DFT results

| crystal | symmetry | theory | formation energy [eV/atom] |
|---|---|---|---|
| Mn4NiRh2Pd | I4/mmm | DFT-r2SCAN | -0.41 |
| CoAlF6 | Cmm2 | r2SCAN+U | -2.97 |